First-principles data

With r2SCAN+rVV10, we obtain for CsReCl4 (space group Ama2) an electrons per atom (filled shells, Cs 5p) of 6.0, a band centre from the valence band top (filled shells, Cs 5p) of -6.99 eV, an electrons per atom (filled shells, Re 5d) of 5.2, a band centre from the valence band top (filled shells, Re 5d) of -3.14 eV, an electrons per atom (filled shells, Cl 3p) of 5.4 and a band centre from the valence band top (filled shells, Cl 3p) of -2.74 eV. Calculations on lithium yttrium orthoborate (Li6Y(BO3)3) (space group P2_1/c, No. 14) with r²SCAN yield a gap slope with pressure of 50.4 meV/GPa, a computed gap slope with log volume of -4.22 eV, a computed least direct gap slope with log volume of -4.22 eV and a hydrostatic bulk modulus of 83.7 GPa. Calculations on CuMnGaS4 (space group P4_122, No. 91) with r2SCAN shifted to the HSE06 gap yield a refractive index at long wavelengths of 3.82, an electronic permittivity of 14.6, a refractive index at 589 nm of 3.24, a birefringence at long wavelengths of 0.085, a birefringence at 589 nm of 0.086 and an onset of direct absorption at 1 per μm of 1.04 eV. With r²SCAN, we obtain for (NH4)3Al2(PO4)3 (space group C2/c, No. 15) a computed least direct gap of 5.65 eV. With r2SCAN+rVV10, we obtain for La6IrBr10 (space group P-1) an electrons per atom (filled shells, Br 4p) of 5.3 and a band centre from the valence band top (filled shells, Br 4p) of -5.08 eV. Calculations on Tl6SeS2 (space group C2/m, No. 12) with r2SCAN+rVV10 yield a states at Fermi level with spin-orbit coupling of 0.02 per eV per atom. With r2SCAN+rVV10 shifted to the HSE06 gap, we obtain for ZnSbI (space group Cmcm, No. 63) a refractive index at 589 nm (along a) of 3.13, a refractive index at 589 nm (along b) of 2.90 and a refractive index at 589 nm (along c) of 3.04. Calculations on FrNbS4 (space group C2/c) with r2SCAN+rVV10 yield an electron mass (at 9° from c) of 0.45 m_e, an electron mass (at 9° from the normal to the bc plane) of 2.2 m_e and an electron mass (along b) of 15 m_e. Calculations on FeZnSb2 (space group P-3m1) with r²SCAN (remark: metallic, and in good metals electrons carry most of the heat) yield a bulk over shear modulus of 2.04, a longitudinal sound speed of 3.85 km/s, a transverse sound speed of 2.09 km/s, a mean sound speed of 2.34 km/s, a Debye temperature of 253 K and a minimum lattice thermal conductivity of 0.59 W/(m K). Calculations on Hf4Fe2In3Sn2 (space group P2/m, No. 10) with r²SCAN yield an electrons per atom (filled shells, Hf 5d) of 3.1, a band centre from the Fermi level (filled shells, Hf 5d) of -2.41 eV, an electrons per atom (filled shells, Fe 3d) of 6.9, a band centre from the Fermi level (filled shells, Fe 3d) of -2.08 eV, an electrons per atom (filled shells, In 5s) of 1.1 and a band centre from the Fermi level (filled shells, In 5s) of -6.15 eV. Calculations on Hf2TiNi3PdAs4 (space group Pm, No. 6) with r²SCAN yield a nearest neighbours (Ni–As) of 2.33 Å, a nearest neighbours (Pd–As) of 2.50 Å, a nearest neighbours (Ti–As) of 2.54 Å and a nearest neighbours (Hf–As) of 2.71 Å. With r²SCAN, we obtain for Sc2NbRh5B2 (space group P4/mbm) a mean Bader basin volume (Sc) of 9.9 Å³, a mean Bader basin volume (Nb) of 13.1 Å³, a mean Bader basin volume (Rh) of 17.6 Å³ and a mean Bader basin volume (B) of 8.1 Å³. With r2SCAN+rVV10, we obtain for C7H16AgB11N4 (space group P-1, No. 2) an electron density of states mass of 6.5 m_e, an effective density of conduction states at 300 K of 4.2e+20 per cm³, a distance to the next conduction band of 0.17 eV, a hole mass of 32 m_e, a hole density of states mass of 15 m_e and an effective density of valence states at 300 K of 1.5e+21 per cm³. With HSE06, we obtain for NaPb2AcSe4 (space group I4/mmm, No. 139) a computed least direct gap of 1.26 eV, a computed band gap with spin-orbit coupling of 0.48 eV and a computed least direct gap with spin-orbit coupling of 0.48 eV. Calculations on CaMg4Sn2 (space group P4_2/mnm, No. 136) with r²SCAN yield a colour CIELAB (L*) of 82, a colour CIELAB (a*) of -1, a colour CIELAB (b*) of -1 and a colour CIELAB (C*) of 2. Calculations on NaTiSnCl6 (space group C2/c, No. 15) with r2SCAN+U+rVV10 shifted to the HSE06 gap yield a computed onset above band gap of 0.10 eV, an onset of direct absorption at 10 per μm of 3.48 eV, a direct absorption at 589 nm of 0.00 per μm and an efficiency of an ideal solar cell 0.5 μm thick by direct absorption of 6.3 %.